Within r2SCAN meta-GGA, the β-Ca₃Al₂N₄(100) surface (top layer half a layer of Ca, then CaN) is found to have an empty surface states below conduction bottom of 1.76 eV and a tensile surface stress averaged over directions of 2.0 N/m.

the Ca₅P₃F(101̄0) surface (space group P6₃/mcm, hexagonal) (top layer P, then Ca) was studied in r2SCAN meta-GGA, where its empty surface states below conduction bottom equals 0.43 eV and its tensile surface stress averaged over directions equals -0.6 N/m.